Relaxed structures from a DFT study of the reaction BCl2* → BCl* + Cl* (decomposition of an adsorbed fragment; the group's Cl moves to a surface Ge atom that is three or more bonds from its site, and its B atom bonds to a surface Ge atom that is bonded to its site) at neighbouring atoms of two dimers in one row (Ge-BCl2 and Ge-Cl) on otherwise clean Ge(001)-2×1

They can include metastable forms and reference structures, such as a clean host or a free molecule. Learned potentials proposed many of the starting structures, and made any amorphous part.

A slab (BCl3Ge112H32), relaxed in r2SCAN+rVV10 with the first 64 atoms held:
148
Lattice="16.001 0 0 0 16.001 0 0 0 25" pbc="T T F"
H 2 0.829 6
H 6 0.829 6
H 10.001 0.829 6
H 14.001 0.829 6
H 2 3.171 6
H 6 3.171 6
H 10.001 3.171 6
H 14.001 3.171 6
H 2 4.829 6
H 6 4.829 6
H 10.001 4.829 6
H 14.001 4.829 6
H 2 7.171 6
H 6 7.171 6
H 10.001 7.171 6
H 14.001 7.171 6
H 2 8.83 6
H 6 8.83 6
H 10.001 8.83 6
H 14.001 8.83 6
H 2 11.172 6
H 6 11.172 6
H 10.001 11.172 6
H 14.001 11.172 6
H 2 12.83 6
H 6 12.83 6
H 10.001 12.83 6
H 14.001 12.83 6
H 2 15.172 6
H 6 15.172 6
H 10.001 15.172 6
H 14.001 15.172 6
Ge 2 2 7
Ge 6 2 7
Ge 10.001 2 7
Ge 14.001 2 7
Ge 2 6 7
Ge 6 6 7
Ge 10.001 6 7
Ge 14.001 6 7
Ge 2 10.001 7
Ge 6 10.001 7
Ge 10.001 10.001 7
Ge 14.001 10.001 7
Ge 2 14.001 7
Ge 6 14.001 7
Ge 10.001 14.001 7
Ge 14.001 14.001 7
Ge 0 2 8.414
Ge 4 2 8.414
Ge 8.001 2 8.414
Ge 12.001 2 8.414
Ge 0 6 8.414
Ge 4 6 8.414
Ge 8.001 6 8.414
Ge 12.001 6 8.414
Ge 0 10.001 8.414
Ge 4 10.001 8.414
Ge 8.001 10.001 8.414
Ge 12.001 10.001 8.414
Ge 0 14.001 8.414
Ge 4 14.001 8.414
Ge 8.001 14.001 8.414
Ge 12.001 14.001 8.414
Ge 4.014 -0.002 9.829
Ge 7.941 0 9.831
Ge 12.009 0.003 9.828
Ge 15.935 0 9.826
Ge 4.054 3.998 9.818
Ge 7.982 4.003 9.823
Ge 12.064 4 9.822
Ge 15.988 3.999 9.822
Ge 4.009 8 9.821
Ge 7.943 8.002 9.82
Ge 12.028 7.998 9.816
Ge 15.942 8.001 9.823
Ge 4.061 12.003 9.821
Ge 7.99 11.998 9.831
Ge 12.063 12.001 9.825
Ge 15.99 12.002 9.826
Ge 2.028 3.999 11.146
Ge 10.03 3.993 11.141
Ge 1.969 8.003 11.149
Ge 9.987 8.013 11.126
Ge 2.035 12.004 11.147
Ge 1.965 15.997 11.147
Ge 10.04 12.019 11.157
Ge 9.971 15.993 11.16
Ge 6.018 3.984 11.318
Ge 14.032 3.991 11.325
Ge 5.97 8.007 11.316
Ge 13.976 8.006 11.329
Ge 6.022 12.015 11.325
Ge 14.032 12.012 11.326
Ge 5.971 15.988 11.337
Ge 13.966 15.996 11.332
Ge 1.996 1.999 12.533
Ge 10.002 2.007 12.544
Ge 1.997 6 12.534
Ge 10.002 6.012 12.503
Ge 2.002 10.003 12.539
Ge 9.993 9.991 12.517
Ge 1.997 14 12.545
Ge 9.969 14.009 12.56
Ge 5.988 1.993 12.792
Ge 13.998 1.996 12.795
Ge 5.949 5.994 12.753
Ge 14.016 5.994 12.774
Ge 5.972 10.006 12.771
Ge 14.003 10.012 12.785
Ge 6.015 13.998 12.815
Ge 13.975 14.002 12.802
Ge 8.05 6.001 14.042
Ge 8.083 10.037 14.036
Ge 8.07 1.825 14.134
Ge 0.084 1.866 14.132
Ge 3.903 2.126 14.131
Ge 11.91 2.106 14.138
Ge 11.922 5.845 14.093
Ge 3.899 5.872 14.138
Ge 0.088 6.126 14.13
Ge 0.085 9.879 14.124
Ge 3.91 10.14 14.142
Ge 11.917 10.2 14.116
Ge 11.889 13.849 14.147
Ge 3.917 13.868 14.135
Ge 0.071 14.13 14.128
Ge 8.107 14.072 14.145
Ge 8.996 3.931 14.936
Ge 0.986 3.995 14.917
Ge 3.013 8.009 14.921
Ge 11.201 8.021 14.896
Ge 0.982 12.007 14.919
Ge 3.009 15.993 14.918
Ge 10.985 15.979 14.915
Ge 8.73 8.009 15.273
Ge 8.838 12.008 15.299
Ge 11.396 3.998 15.738
Ge 0.611 8.005 15.741
Ge 0.617 15.996 15.744
Ge 8.603 15.963 15.741
Ge 3.378 3.998 15.751
Ge 3.375 12.008 15.761
Ge 11.374 12.002 15.803
B 8.085 8.058 17.216
Cl 7.798 11.847 17.246
Cl 6.396 7.746 17.543
Cl 9.181 8.407 18.519

A slab (BCl3Ge112H32), relaxed in r2SCAN+rVV10 with the first 64 atoms held:
148
Lattice="16.001 0 0 0 16.001 0 0 0 25" pbc="T T F"
H 2 0.829 6
H 6 0.829 6
H 10.001 0.829 6
H 14.001 0.829 6
H 2 3.171 6
H 6 3.171 6
H 10.001 3.171 6
H 14.001 3.171 6
H 2 4.829 6
H 6 4.829 6
H 10.001 4.829 6
H 14.001 4.829 6
H 2 7.171 6
H 6 7.171 6
H 10.001 7.171 6
H 14.001 7.171 6
H 2 8.83 6
H 6 8.83 6
H 10.001 8.83 6
H 14.001 8.83 6
H 2 11.172 6
H 6 11.172 6
H 10.001 11.172 6
H 14.001 11.172 6
H 2 12.83 6
H 6 12.83 6
H 10.001 12.83 6
H 14.001 12.83 6
H 2 15.172 6
H 6 15.172 6
H 10.001 15.172 6
H 14.001 15.172 6
Ge 2 2 7
Ge 6 2 7
Ge 10.001 2 7
Ge 14.001 2 7
Ge 2 6 7
Ge 6 6 7
Ge 10.001 6 7
Ge 14.001 6 7
Ge 2 10.001 7
Ge 6 10.001 7
Ge 10.001 10.001 7
Ge 14.001 10.001 7
Ge 2 14.001 7
Ge 6 14.001 7
Ge 10.001 14.001 7
Ge 14.001 14.001 7
Ge 0 2 8.414
Ge 4 2 8.414
Ge 8.001 2 8.414
Ge 12.001 2 8.414
Ge 0 6 8.414
Ge 4 6 8.414
Ge 8.001 6 8.414
Ge 12.001 6 8.414
Ge 0 10.001 8.414
Ge 4 10.001 8.414
Ge 8.001 10.001 8.414
Ge 12.001 10.001 8.414
Ge 0 14.001 8.414
Ge 4 14.001 8.414
Ge 8.001 14.001 8.414
Ge 12.001 14.001 8.414
Ge 4.057 0.001 9.821
Ge 7.99 0.003 9.829
Ge 12.055 0 9.832
Ge 15.977 -0.001 9.833
Ge 4.018 3.999 9.825
Ge 7.942 4.003 9.825
Ge 12.019 3.998 9.819
Ge 15.952 3.997 9.815
Ge 4.052 7.999 9.819
Ge 7.969 8.001 9.816
Ge 12.05 8.001 9.822
Ge 15.982 8.003 9.826
Ge 4.015 12.002 9.825
Ge 7.961 11.992 9.832
Ge 12.032 12 9.822
Ge 15.947 12.005 9.82
Ge 1.974 3.999 11.146
Ge 9.981 3.989 11.143
Ge 2.026 8.001 11.147
Ge 10.01 8.002 11.131
Ge 1.971 12.004 11.149
Ge 2.028 15.998 11.145
Ge 10.005 12.004 11.157
Ge 10.027 15.985 11.164
Ge 6.024 0.007 11.321
Ge 5.973 4.001 11.333
Ge 13.985 3.981 11.307
Ge 6.013 7.997 11.324
Ge 14.015 8.02 11.324
Ge 5.978 12.005 11.319
Ge 13.989 12.029 11.326
Ge 14.016 15.982 11.348
Ge 1.999 1.999 12.534
Ge 1.998 6 12.534
Ge 9.93 6.004 12.504
Ge 1.999 10 12.538
Ge 9.986 9.976 12.535
Ge 2 14.003 12.544
Ge 9.993 1.999 12.552
Ge 10.046 13.993 12.55
Ge 14.045 5.992 12.737
Ge 5.995 1.999 12.793
Ge 14.007 1.999 12.79
Ge 5.986 6 12.792
Ge 5.968 10.008 12.771
Ge 14.009 10.024 12.778
Ge 5.985 14.007 12.775
Ge 13.948 14 12.841
Ge 11.944 5.982 14.036
Ge 11.925 1.846 14.143
Ge 3.91 1.871 14.132
Ge 0.091 2.123 14.13
Ge 8.075 2.136 14.147
Ge 0.089 5.865 14.131
Ge 8.078 5.898 14.111
Ge 3.905 6.136 14.134
Ge 3.905 9.875 14.139
Ge 8.071 10.039 14.054
Ge 0.082 10.145 14.127
Ge 11.936 10.254 14.119
Ge 0.073 13.869 14.124
Ge 8.083 13.97 14.084
Ge 3.915 14.133 14.141
Ge 11.852 13.972 14.193
Ge 9.045 0.036 14.937
Ge 10.925 3.938 14.922
Ge 3.012 4.002 14.917
Ge 0.97 8.009 14.904
Ge 11.119 8.102 14.874
Ge 3.013 12.007 14.927
Ge 0.987 15.99 14.917
Ge 8.654 7.989 15.274
Ge 8.891 11.992 15.325
Ge 0.62 3.993 15.747
Ge 8.549 4.034 15.743
Ge 3.356 8.004 15.748
Ge 0.619 12.01 15.748
Ge 11.416 15.953 15.715
Ge 3.378 0.005 15.753
Ge 11.423 12.057 15.799
Cl 7.783 11.928 17.237
B 8.288 8.163 17.285
Cl 6.679 7.872 17.887
Cl 9.57 8.609 18.382

A slab (BCl3Ge112H32), relaxed in r2SCAN+rVV10 with the first 64 atoms held:
148
Lattice="16.001 0 0 0 16.001 0 0 0 25" pbc="T T F"
H 2 0.829 6
H 6 0.829 6
H 10.001 0.829 6
H 14.001 0.829 6
H 2 3.171 6
H 6 3.171 6
H 10.001 3.171 6
H 14.001 3.171 6
H 2 4.829 6
H 6 4.829 6
H 10.001 4.829 6
H 14.001 4.829 6
H 2 7.171 6
H 6 7.171 6
H 10.001 7.171 6
H 14.001 7.171 6
H 2 8.83 6
H 6 8.83 6
H 10.001 8.83 6
H 14.001 8.83 6
H 2 11.172 6
H 6 11.172 6
H 10.001 11.172 6
H 14.001 11.172 6
H 2 12.83 6
H 6 12.83 6
H 10.001 12.83 6
H 14.001 12.83 6
H 2 15.172 6
H 6 15.172 6
H 10.001 15.172 6
H 14.001 15.172 6
Ge 2 2 7
Ge 6 2 7
Ge 10.001 2 7
Ge 14.001 2 7
Ge 2 6 7
Ge 6 6 7
Ge 10.001 6 7
Ge 14.001 6 7
Ge 2 10.001 7
Ge 6 10.001 7
Ge 10.001 10.001 7
Ge 14.001 10.001 7
Ge 2 14.001 7
Ge 6 14.001 7
Ge 10.001 14.001 7
Ge 14.001 14.001 7
Ge 0 2 8.414
Ge 4 2 8.414
Ge 8.001 2 8.414
Ge 12.001 2 8.414
Ge 0 6 8.414
Ge 4 6 8.414
Ge 8.001 6 8.414
Ge 12.001 6 8.414
Ge 0 10.001 8.414
Ge 4 10.001 8.414
Ge 8.001 10.001 8.414
Ge 12.001 10.001 8.414
Ge 0 14.001 8.414
Ge 4 14.001 8.414
Ge 8.001 14.001 8.414
Ge 12.001 14.001 8.414
Ge 4.014 -0.002 9.828
Ge 7.941 0 9.83
Ge 12.009 0.003 9.828
Ge 15.935 0 9.826
Ge 4.054 3.997 9.818
Ge 7.982 4.003 9.823
Ge 12.064 4.001 9.823
Ge 15.987 3.999 9.822
Ge 4.009 8 9.821
Ge 7.943 8.001 9.82
Ge 12.027 7.997 9.816
Ge 15.942 8.001 9.823
Ge 4.062 12.003 9.821
Ge 7.99 11.998 9.831
Ge 12.064 12.001 9.824
Ge 15.991 12.003 9.825
Ge 2.028 4 11.145
Ge 10.03 3.995 11.143
Ge 1.969 8.003 11.149
Ge 9.986 8.014 11.127
Ge 2.035 12.005 11.147
Ge 1.965 15.998 11.146
Ge 10.041 12.021 11.155
Ge 9.97 15.993 11.159
Ge 6.018 3.984 11.318
Ge 14.032 3.991 11.326
Ge 5.97 8.006 11.317
Ge 13.975 8.005 11.329
Ge 6.023 12.014 11.325
Ge 14.033 12.011 11.325
Ge 5.971 15.988 11.336
Ge 13.966 15.996 11.332
Ge 1.996 2 12.533
Ge 10.002 2.007 12.543
Ge 1.996 5.999 12.534
Ge 10 6.015 12.507
Ge 2.002 10.004 12.537
Ge 9.995 9.993 12.515
Ge 1.997 14.002 12.545
Ge 9.969 14.009 12.56
Ge 5.989 1.992 12.791
Ge 13.996 1.996 12.795
Ge 5.952 5.993 12.754
Ge 14.015 5.994 12.776
Ge 5.971 10.006 12.77
Ge 14.005 10.011 12.784
Ge 6.015 13.997 12.815
Ge 13.976 14.002 12.801
Ge 8.05 6.004 14.05
Ge 8.084 10.039 14.032
Ge 8.071 1.826 14.134
Ge 0.084 1.865 14.13
Ge 3.903 2.121 14.129
Ge 11.909 2.108 14.138
Ge 11.921 5.845 14.098
Ge 3.9 5.867 14.136
Ge 0.088 6.125 14.13
Ge 0.086 9.878 14.125
Ge 3.909 10.136 14.14
Ge 11.917 10.201 14.114
Ge 3.918 13.862 14.137
Ge 11.891 13.85 14.146
Ge 0.072 14.128 14.128
Ge 8.106 14.073 14.145
Ge 9 3.931 14.932
Ge 0.983 3.993 14.919
Ge 3.014 8.004 14.917
Ge 11.2 8.023 14.896
Ge 0.985 12.006 14.919
Ge 3.009 15.988 14.917
Ge 10.986 15.979 14.913
Ge 8.731 8.018 15.274
Ge 8.837 12.01 15.299
Ge 3.377 3.992 15.749
Ge 11.395 3.997 15.743
Ge 0.617 8.003 15.739
Ge 0.617 15.995 15.743
Ge 8.605 15.963 15.741
Ge 3.378 12.002 15.763
Ge 11.373 12.004 15.803
B 8.098 8.077 17.221
Cl 7.789 11.852 17.243
Cl 6.399 7.823 17.545
Cl 9.207 8.362 18.53

A slab (BCl3Ge112H32), relaxed in r2SCAN+rVV10 with the first 64 atoms held:
148
Lattice="16.001 0 0 0 16.001 0 0 0 25" pbc="T T F"
H 2 0.829 6
H 6 0.829 6
H 10.001 0.829 6
H 14.001 0.829 6
H 2 3.171 6
H 6 3.171 6
H 10.001 3.171 6
H 14.001 3.171 6
H 2 4.829 6
H 6 4.829 6
H 10.001 4.829 6
H 14.001 4.829 6
H 2 7.171 6
H 6 7.171 6
H 10.001 7.171 6
H 14.001 7.171 6
H 2 8.83 6
H 6 8.83 6
H 10.001 8.83 6
H 14.001 8.83 6
H 2 11.172 6
H 6 11.172 6
H 10.001 11.172 6
H 14.001 11.172 6
H 2 12.83 6
H 6 12.83 6
H 10.001 12.83 6
H 14.001 12.83 6
H 2 15.172 6
H 6 15.172 6
H 10.001 15.172 6
H 14.001 15.172 6
Ge 2 2 7
Ge 6 2 7
Ge 10.001 2 7
Ge 14.001 2 7
Ge 2 6 7
Ge 6 6 7
Ge 10.001 6 7
Ge 14.001 6 7
Ge 2 10.001 7
Ge 6 10.001 7
Ge 10.001 10.001 7
Ge 14.001 10.001 7
Ge 2 14.001 7
Ge 6 14.001 7
Ge 10.001 14.001 7
Ge 14.001 14.001 7
Ge 0 2 8.414
Ge 4 2 8.414
Ge 8.001 2 8.414
Ge 12.001 2 8.414
Ge 0 6 8.414
Ge 4 6 8.414
Ge 8.001 6 8.414
Ge 12.001 6 8.414
Ge 0 10.001 8.414
Ge 4 10.001 8.414
Ge 8.001 10.001 8.414
Ge 12.001 10.001 8.414
Ge 0 14.001 8.414
Ge 4 14.001 8.414
Ge 8.001 14.001 8.414
Ge 12.001 14.001 8.414
Ge 4.014 -0.002 9.828
Ge 7.941 0 9.83
Ge 12.01 0.003 9.828
Ge 15.935 0 9.826
Ge 4.054 3.998 9.818
Ge 7.982 4.003 9.823
Ge 12.064 4 9.823
Ge 15.987 3.999 9.822
Ge 4.009 8 9.821
Ge 7.943 8.002 9.82
Ge 12.027 7.998 9.816
Ge 15.941 8.001 9.823
Ge 4.061 12.003 9.821
Ge 7.99 11.998 9.831
Ge 12.064 12.001 9.825
Ge 15.99 12.002 9.826
Ge 2.028 3.999 11.145
Ge 10.03 3.993 11.141
Ge 1.968 8.003 11.149
Ge 9.986 8.013 11.127
Ge 2.035 12.004 11.147
Ge 1.965 15.997 11.147
Ge 10.04 12.019 11.156
Ge 9.972 15.992 11.159
Ge 6.018 3.984 11.317
Ge 14.032 3.991 11.326
Ge 5.97 8.007 11.316
Ge 13.976 8.006 11.33
Ge 6.023 12.015 11.325
Ge 14.032 12.011 11.327
Ge 5.971 15.988 11.336
Ge 13.966 15.996 11.332
Ge 1.996 1.999 12.533
Ge 10.002 2.007 12.543
Ge 1.997 6 12.534
Ge 10.001 6.014 12.505
Ge 2.002 10.004 12.539
Ge 9.994 9.991 12.517
Ge 1.997 14 12.545
Ge 9.97 14.008 12.559
Ge 5.988 1.993 12.791
Ge 13.998 1.996 12.795
Ge 5.949 5.994 12.752
Ge 14.016 5.995 12.776
Ge 5.972 10.007 12.77
Ge 14.003 10.011 12.786
Ge 6.015 13.998 12.814
Ge 13.976 14.002 12.802
Ge 8.048 6.002 14.044
Ge 8.083 10.038 14.035
Ge 8.07 1.825 14.132
Ge 0.085 1.866 14.131
Ge 3.903 2.125 14.131
Ge 11.91 2.106 14.138
Ge 11.92 5.846 14.096
Ge 3.899 5.871 14.136
Ge 0.089 6.127 14.131
Ge 0.086 9.879 14.126
Ge 3.911 10.14 14.142
Ge 11.916 10.2 14.117
Ge 3.917 13.867 14.135
Ge 11.89 13.85 14.147
Ge 0.072 14.13 14.129
Ge 8.107 14.073 14.143
Ge 8.995 3.93 14.933
Ge 0.987 3.995 14.917
Ge 3.016 8.008 14.919
Ge 11.197 8.022 14.896
Ge 0.984 12.007 14.92
Ge 3.009 15.992 14.918
Ge 10.984 15.979 14.915
Ge 8.726 8.011 15.274
Ge 8.836 12.01 15.298
Ge 3.379 3.997 15.75
Ge 11.392 3.998 15.738
Ge 0.617 8.005 15.742
Ge 0.618 15.996 15.744
Ge 8.603 15.962 15.74
Ge 3.377 12.007 15.761
Ge 11.373 12.003 15.804
B 8.073 8.081 17.215
Cl 7.789 11.86 17.242
Cl 6.382 7.762 17.533
Cl 9.156 8.457 18.521

A slab (BCl3Ge112H34), relaxed in r2SCAN+rVV10 with the first 64 atoms held:
150
Lattice="16.001 0 0 0 16.001 0 0 0 25" pbc="T T F"
H 2 0.829 6
H 6 0.829 6
H 10.001 0.829 6
H 14.001 0.829 6
H 2 3.171 6
H 6 3.171 6
H 10.001 3.171 6
H 14.001 3.171 6
H 2 4.829 6
H 6 4.829 6
H 10.001 4.829 6
H 14.001 4.829 6
H 2 7.171 6
H 6 7.171 6
H 10.001 7.171 6
H 14.001 7.171 6
H 2 8.83 6
H 6 8.83 6
H 10.001 8.83 6
H 14.001 8.83 6
H 2 11.172 6
H 6 11.172 6
H 10.001 11.172 6
H 14.001 11.172 6
H 2 12.83 6
H 6 12.83 6
H 10.001 12.83 6
H 14.001 12.83 6
H 2 15.172 6
H 6 15.172 6
H 10.001 15.172 6
H 14.001 15.172 6
Ge 2 2 7
Ge 6 2 7
Ge 10.001 2 7
Ge 14.001 2 7
Ge 2 6 7
Ge 6 6 7
Ge 10.001 6 7
Ge 14.001 6 7
Ge 2 10.001 7
Ge 6 10.001 7
Ge 10.001 10.001 7
Ge 14.001 10.001 7
Ge 2 14.001 7
Ge 6 14.001 7
Ge 10.001 14.001 7
Ge 14.001 14.001 7
Ge 0 2 8.414
Ge 4 2 8.414
Ge 8.001 2 8.414
Ge 12.001 2 8.414
Ge 0 6 8.414
Ge 4 6 8.414
Ge 8.001 6 8.414
Ge 12.001 6 8.414
Ge 0 10.001 8.414
Ge 4 10.001 8.414
Ge 8.001 10.001 8.414
Ge 12.001 10.001 8.414
Ge 0 14.001 8.414
Ge 4 14.001 8.414
Ge 8.001 14.001 8.414
Ge 12.001 14.001 8.414
Ge 4.018 -0.001 9.828
Ge 7.942 0.001 9.826
Ge 12.014 0.002 9.823
Ge 15.944 0.002 9.821
Ge 4.059 4 9.823
Ge 7.987 3.997 9.824
Ge 12.057 3.999 9.828
Ge 15.98 4.001 9.829
Ge 4.012 7.999 9.824
Ge 7.953 8 9.822
Ge 12.024 7.997 9.817
Ge 15.942 7.999 9.823
Ge 4.059 12.002 9.823
Ge 7.98 12.003 9.819
Ge 12.053 12.002 9.821
Ge 15.986 12.001 9.826
Ge 1.971 -0.001 11.147
Ge 2.028 4.001 11.145
Ge 1.969 8 11.147
Ge 9.988 7.997 11.137
Ge 2.029 12.002 11.147
Ge 10.019 12.003 11.137
Ge 10.024 4.002 11.153
Ge 9.975 15.998 11.15
Ge 13.975 0.009 11.32
Ge 6.029 3.994 11.325
Ge 14.022 4.008 11.34
Ge 5.978 8.001 11.315
Ge 13.977 7.991 11.327
Ge 6.026 12.009 11.327
Ge 14.021 11.995 11.324
Ge 5.976 15.996 11.337
Ge 2.001 2.001 12.533
Ge 10.001 1.998 12.545
Ge 2 5.999 12.538
Ge 10.038 6 12.523
Ge 2.004 10.002 12.535
Ge 10.021 10 12.49
Ge 2.002 14.001 12.54
Ge 9.965 14.001 12.522
Ge 5.999 1.999 12.796
Ge 14.004 2.001 12.795
Ge 5.983 6.002 12.774
Ge 13.982 6.002 12.811
Ge 5.984 9.997 12.771
Ge 14.011 9.994 12.782
Ge 6.01 14.002 12.807
Ge 14.021 14.006 12.767
Ge 8.117 9.973 14.014
Ge 0.091 1.871 14.13
Ge 8.084 1.857 14.144
Ge 3.911 2.125 14.13
Ge 11.92 2.148 14.144
Ge 3.912 5.87 14.134
Ge 11.877 5.914 14.133
Ge 8.093 6.035 14.071
Ge 0.083 6.132 14.129
Ge 0.09 9.867 14.13
Ge 11.894 9.988 14.061
Ge 3.912 10.128 14.131
Ge 3.917 13.864 14.136
Ge 11.915 13.986 14.064
Ge 0.089 14.128 14.134
Ge 8.111 14.119 14.131
Ge 10.964 0.052 14.946
Ge 0.985 4.004 14.917
Ge 9.039 3.957 14.943
Ge 3.016 8 14.919
Ge 0.987 11.996 14.917
Ge 3.014 15.994 14.918
Ge 8.745 12.007 15.236
Ge 11.281 7.98 15.326
Ge 11.246 11.989 15.317
Ge 8.789 8.028 15.353
Ge 0.622 0.001 15.746
Ge 3.378 3.997 15.746
Ge 11.42 4.029 15.748
Ge 0.623 7.998 15.749
Ge 3.38 11.993 15.755
Ge 8.581 15.984 15.766
H 11.791 8.027 16.776
H 11.753 12.008 16.766
B 7.837 8.111 17.169
Cl 6.093 8.303 17.185
Cl 8.031 11.846 17.31
Cl 8.698 7.982 18.674

A slab (BCl3Ge112H32), relaxed in r2SCAN+rVV10 with the first 64 atoms held:
148
Lattice="16.001 0 0 0 16.001 0 0 0 25" pbc="T T F"
H 2 0.829 6
H 6 0.829 6
H 10.001 0.829 6
H 14.001 0.829 6
H 2 3.171 6
H 6 3.171 6
H 10.001 3.171 6
H 14.001 3.171 6
H 2 4.829 6
H 6 4.829 6
H 10.001 4.829 6
H 14.001 4.829 6
H 2 7.171 6
H 6 7.171 6
H 10.001 7.171 6
H 14.001 7.171 6
H 2 8.83 6
H 6 8.83 6
H 10.001 8.83 6
H 14.001 8.83 6
H 2 11.172 6
H 6 11.172 6
H 10.001 11.172 6
H 14.001 11.172 6
H 2 12.83 6
H 6 12.83 6
H 10.001 12.83 6
H 14.001 12.83 6
H 2 15.172 6
H 6 15.172 6
H 10.001 15.172 6
H 14.001 15.172 6
Ge 2 2 7
Ge 6 2 7
Ge 10.001 2 7
Ge 14.001 2 7
Ge 2 6 7
Ge 6 6 7
Ge 10.001 6 7
Ge 14.001 6 7
Ge 2 10.001 7
Ge 6 10.001 7
Ge 10.001 10.001 7
Ge 14.001 10.001 7
Ge 2 14.001 7
Ge 6 14.001 7
Ge 10.001 14.001 7
Ge 14.001 14.001 7
Ge 0 2 8.414
Ge 4 2 8.414
Ge 8.001 2 8.414
Ge 12.001 2 8.414
Ge 0 6 8.414
Ge 4 6 8.414
Ge 8.001 6 8.414
Ge 12.001 6 8.414
Ge 0 10.001 8.414
Ge 4 10.001 8.414
Ge 8.001 10.001 8.414
Ge 12.001 10.001 8.414
Ge 0 14.001 8.414
Ge 4 14.001 8.414
Ge 8.001 14.001 8.414
Ge 12.001 14.001 8.414
Ge 4.014 -0.002 9.828
Ge 7.941 0 9.831
Ge 12.009 0.003 9.828
Ge 15.934 0 9.826
Ge 4.055 3.998 9.818
Ge 7.982 4.003 9.823
Ge 12.064 4.001 9.822
Ge 15.988 3.999 9.822
Ge 4.009 8 9.821
Ge 7.943 8.002 9.82
Ge 12.028 7.997 9.816
Ge 15.941 8.001 9.823
Ge 4.062 12.003 9.821
Ge 7.991 11.998 9.831
Ge 12.063 12.001 9.825
Ge 15.991 12.002 9.825
Ge 2.028 3.998 11.145
Ge 10.03 3.994 11.142
Ge 1.968 8.003 11.148
Ge 9.987 8.014 11.126
Ge 2.035 12.003 11.147
Ge 1.965 15.996 11.146
Ge 10.041 12.02 11.156
Ge 9.971 15.992 11.16
Ge 6.018 3.985 11.318
Ge 14.032 3.99 11.325
Ge 5.97 8.007 11.317
Ge 13.975 8.006 11.329
Ge 6.023 12.015 11.325
Ge 14.032 12.011 11.326
Ge 5.971 15.988 11.336
Ge 13.966 15.995 11.332
Ge 1.996 1.998 12.533
Ge 10.002 2.007 12.543
Ge 1.997 5.999 12.533
Ge 10 6.016 12.505
Ge 2.001 10.003 12.538
Ge 9.995 9.992 12.516
Ge 1.997 14 12.544
Ge 9.969 14.009 12.561
Ge 5.988 1.993 12.791
Ge 13.998 1.995 12.794
Ge 5.95 5.995 12.754
Ge 14.016 5.994 12.774
Ge 5.972 10.007 12.771
Ge 14.003 10.012 12.785
Ge 6.015 13.998 12.815
Ge 13.975 14.002 12.802
Ge 8.049 6.002 14.047
Ge 8.084 10.036 14.034
Ge 8.07 1.824 14.132
Ge 0.085 1.867 14.13
Ge 3.904 2.127 14.13
Ge 11.91 2.104 14.137
Ge 11.922 5.844 14.095
Ge 3.898 5.874 14.137
Ge 0.088 6.127 14.129
Ge 0.085 9.88 14.124
Ge 3.91 10.141 14.142
Ge 11.916 10.198 14.115
Ge 11.89 13.847 14.148
Ge 3.917 13.868 14.134
Ge 0.072 14.129 14.128
Ge 8.106 14.069 14.146
Ge 8.997 3.929 14.931
Ge 0.986 3.996 14.916
Ge 3.012 8.011 14.92
Ge 11.202 8.019 14.895
Ge 0.983 12.007 14.919
Ge 3.009 15.994 14.917
Ge 10.985 15.976 14.914
Ge 8.732 8.011 15.275
Ge 8.838 12.006 15.3
Ge 3.378 3.998 15.749
Ge 11.393 3.996 15.738
Ge 0.613 8.006 15.741
Ge 0.618 15.996 15.743
Ge 8.604 15.961 15.741
Ge 3.376 12.009 15.761
Ge 11.374 12 15.804
B 8.105 8.088 17.224
Cl 7.793 11.843 17.244
Cl 6.414 7.807 17.57
Cl 9.22 8.428 18.515
